Simulation summary

Task: estimate the r²SCAN+rVV10 result for La₃Se₂S (I4/mmm).
Answer: sulfur 3p band centre (filled states only, Fermi level at zero) -4.65 eV